ΔSCF with r2SCAN gives the substitutional carbon complex at sites B(0,-1), B(1,-1), B(1,1), N(0,-2), N(0,0) and N(1,0) in hexagonal boron nitride an energy of the triplet above the ground state of 1.44 eV.